scalar-relativistic r2SCAN predicts that an isolated pair of neutral O and Hf atoms (lowest electronic state found, spin-unrestricted) (remark: spin-contaminated, so the true ground state's may differ) has a number of spin-up minus spin-down electrons with the atoms 1.4 Å apart of 0.00 and a number of spin-up minus spin-down electrons with the atoms 1.5 Å apart of 0.00.

r2SCAN predicts that diffusion of oxygen along the Σ3 (112)[1-10] symmetrical tilt grain boundary in face-centered cubic rhodium (remark: this method missed its lab check) has an energy of substitutional O relative to the lowest-energy O configuration there of 0.82 eV and an energy penalty for interstitial occupancy by O relative to its most stable state there of 0.00 eV.

HSE06 gives the F–H complex (F_O–H_i) in alpha-aluminium oxide (charge -1, spin 1/2, about C1 symmetry, nucleus: O with 4 Al at 1.84 to 2.13 Å, 2.13 Å from the atom with the most spin) (remark: this charge is never the stable one) a p contribution to the site's PAW-sphere spin magnetisation of 0.026 electrons.

scalar-relativistic r2SCAN predicts that an isolated pair of neutral Sb and Ta atoms (lowest electronic state found, classical scattering by the repulsive part of the potential, Sb striking Ta at rest, by laboratory energy) (remark: not checked against measurements) has a nuclear contribution to the stopping cross section at 167 eV of 454 eV Å², a nuclear contribution to the stopping cross section at 502 eV of 876 eV Å², a nuclear contribution to the stopping cross section at 1673 eV of 1660 eV Å² and a nuclear contribution to the stopping cross section at 5019 eV of 2810 eV Å².

r2SCAN-D4/SMD//B3LYP-D4 predicts that Si-H oxidation in Si(GeH3)(SiH3)2-H (SiGe model cluster) by CH3COOOH(aq) (+3 explicit H2O, 1 M etchant, 1-step oxidation) (remark: this method missed its lab check) has a Gibbs free energy of association of the separated reactants into the reactant complex at 25 °C of 26.2 kJ/mol, a relative Gibbs free energy of the TS (separated reactants = 0, 25 °C, forms Si-O and H-O, breaks Si-H and O-O, transfers 2 H) of 76.9 kJ/mol and a G(product complex) − G(separated reactants) at 25 °C of -378.0 kJ/mol.

a collision-limit estimate on ωB97M-V//PBE0-D3(BJ) predicts that the gas-phase reaction BHMe2 → BMe2 + H (remark: not checked against measurements) has an upper limit of log10 k∞ (k∞ in s⁻¹) at 200 °C of -31.5, an upper limit of log10 k∞ (k∞ in s⁻¹) at 300 °C of -23.1 and an upper limit of log10 k∞ (k∞ in s⁻¹) at 400 °C of -17.1.

LDA gives wurtzite AlN with Ca on 8.33% of the cation sites and Zr on 8.33% of the cation sites ((0001) film at -1% biaxial strain, one quasi-random Al40Ca4Zr4N48 cell) (remark: not checked against measurements) an open-circuit longitudinal sound velocity along the c axis of 9.49 km/s.

PBEsol gives 5-atom Cu nanocluster on adsorbate-free beta-Mo2N(001) (most favorable stacked or standing-up configuration) a shortest Cu-Cu distance in the cluster of 2.31 angstrom, a min. distance to a surface nitrogen atom of 1.91 angstrom, a cluster charge by Bader (QTAIM) partitioning of -0.48 e, a Hirshfeld-partitioned net spin moment on the supported cluster of 0.0 Bohr magnetons and an adhesion energy relative to the free cluster frozen in its supported geometry (positive = bound) of 9.31 eV.

r2SCAN predicts that the N-terminated rock-salt TiN(111) / C54 TiSi2(001) junction (lowermost crystal listed first, lattice-matched at 7:3 surface cells with up to 2.3% strain, close-packed rows rotated in plane by 18° from the preceding crystal's, axes a, b, c in order of increasing length) (remark: this method missed its lab check; an idealized interface; it has moments that may be an artifact; a lower structure may exist) has an adhesion energy of TiSi2 on TiN of 2.70 J m⁻².

HISS predicts that interstitial Ta (Ta_i) in 4H-carborundum (M_tot = 0 μ_B at q = +3, M_tot = 1 μ_B at q = +2) (remark: such barriers missed their lab check, and real ones can be far lower) has a Marcus barrier for conduction-band electron capture by the +3 charge state of 1.68 eV, a classical hole-capture energy barrier from the crossing of the configuration-coordinate curves, initial charge +2 of 0.67 eV and a Marcus barrier for hole capture in charge state +2 of 0.43 eV.

harmonic transition-state theory on rev-vdW-DF2 gives the conversion of adsorbed CoH(PF3)4 and adsorbed hydrogen into adsorbed Co(PF3)4 and adsorbed H2 on Co/Si-terminated CoSi(100) (remark: this method missed its lab check on barriers) a log10 of the forward rate constant in site⁻¹ s⁻¹ at 200 °C and unit coverages of 9.9, a log10 of the forward rate constant in site⁻¹ s⁻¹ at 300 °C and unit coverages of 10.6, a log10 of the forward rate constant in site⁻¹ s⁻¹ at 400 °C and unit coverages of 11.0 and a log10(k_rev/s⁻¹) at 300 °C, per site at unit coverages of 8.5.

TASK predicts that interstitial H in the SiO2/Si(110) interface region (7.7 Å into the Si from interface 1, bonded to 2 Si at charge +1, bonded to 1 Si at charge -1) (remark: one site in one model; the same calculation in HSE06 missed its lab check) has an effective correlation energy U_eff at charge state 0 of -0.22 eV.